First-principles data

We ran r2SCAN+rVV10 on rev-vdW-DF2 geometries on an ordered monolayer of the carboxylic acid C13H26O2 (R-COOH → RCOO* + ½ H2, R = dodecyl) on bare W(110) substrate (3.54 molecules per nm², 1 per cell) (remark: not checked against measurements; a carboxylate has bent over, and binds through its carbon too; a packing with broken molecules is lower, so the layer may not last) and found that its per-molecule reaction energy ΔE_r (from the uncoated surface and gaseous reactant, ΔE_r < 0 favorable) is -3.38 eV.